According to RPBE, Re substituting for Mo at the Σ3 (111)[1-10] symmetric tilt grain boundary in bcc Mo (one Re atom per 0.17 nm² of boundary, pulled along its normal at 0 K with the lateral lattice held, 30-site bicrystal 4.5 Å across at its narrowest with boundaries 14 Å apart, strain counted from the clean bicrystal's length, tension positive) (remark: not fully relaxed) has a normal stress (at 18.75% strain) of 21.0 GPa, a normal stress (at 19.5% strain) of 20.1 GPa and a normal stress (at 21% strain) of 22.8 GPa.

At the RPBE level, a perfect crystal of fcc Cu (pulled normal to (310) at 0 K with the lateral lattice held and no shear, in its smallest cell, which allows no slip, tension positive) shows a normal stress (at 18% strain) of 16.0 GPa, a normal stress (at 21% strain) of 16.9 GPa, a normal stress (at 24% strain) of 17.6 GPa, a normal stress (at 27% strain) of 18.0 GPa, a normal stress (at 30% strain) of 18.2 GPa and a normal stress (at 33% strain) of 18.2 GPa.

According to DFT (PBEsol), the Σ9 (114)[1-10] symmetric tilt grain boundary in bcc W (pulled along its normal at 0 K with the lateral lattice held, 34-site bicrystal 4.5 Å across at its narrowest with boundaries 13 Å apart, 450 eV cutoff, strain counted from the clean bicrystal's length, tension positive) has a normal stress (at 14.25% strain) of 35.9 GPa.